* Na3NbO8 [I-42m]: DFT (r2SCAN) lowest optical-branch frequency at the BZ center (negative for an imaginary mode) -62.32 1/cm, mean clamped-ion dielectric constant 2.754, n$_∞$ (orientational average) 1.660, birefringence Δn (n$_e$ − n$_o$) 0.050
* tetragonal Pb$_2$BiNbO$_6$ [P4/mmm]: DFT (PBE) lowest optical-branch frequency at the BZ center (negative for an imaginary mode) -242.4 1/cm